{"formula": "Na2SnO3", "sg": "C2/c", "case": "at 300 K", "xc": "r2SCAN", "frequency at 50% cumulative lattice thermal conductivity for 100 nm grains [1/cm]": 89, "frequency at 90% cumulative lattice thermal conductivity for 100 nm grains [1/cm]": 228}
{"formula": "Mn4Al13Si4", "sg": "#216", "xc": "r2SCAN", "Mn-projected ⟨ωph⟩ [1/cm]": 247, "Al-projected ⟨ωph⟩ [1/cm]": 245, "Si-projected ⟨ωph⟩ [1/cm]": 319}